Simulation summary

rubidium gadolinium beryllium selenide (RbGdBeSe3) (space group Cmcm) was studied in r2SCAN+rVV10 shifted to the HSE06 gap, where its refractive index in the long-wavelength limit equals 2.26, its high-frequency dielectric constant equals 5.13, its n at 589 nm equals 2.39, its long-wavelength refractive-index anisotropy equals 0.132, its 589 nm birefringence equals 0.177 and its Abbe value equals 12.
ordered Rb0.5K0.5C (space group Pnma) was studied in r2SCAN shifted to the HSE06 gap, where its refractive index in the long-wavelength limit equals 1.65, its high-frequency dielectric constant equals 2.72, its n at 589 nm equals 1.68, its long-wavelength refractive-index anisotropy equals 0.170, its 589 nm birefringence equals 0.190 and its Abbe value equals 29.
Within r2SCAN shifted to the HSE06 gap, beryllium tungsten oxide (Be4WO7) (space group F-43m) is found to have a refractive index in the long-wavelength limit of 2.00, a high-frequency dielectric constant of 4.00, a n at 589 nm of 2.07, an Abbe value of 20, a photon energy at which the direct absorption coefficient reaches 1 μm⁻¹ of 4.16 eV and a calculated onset–gap separation (E_onset − E_gap) of 0.10 eV.
Within r2SCAN+rVV10 shifted to the HSE06 gap, NpH2Br (space group R-3m) is found to have a refractive index in the long-wavelength limit of 2.31, a high-frequency dielectric constant of 5.33, a n at 589 nm of 2.50, a long-wavelength refractive-index anisotropy of 0.147, a 589 nm birefringence of 0.253 and a photon energy at which the direct absorption coefficient reaches 1 μm⁻¹ of 2.75 eV.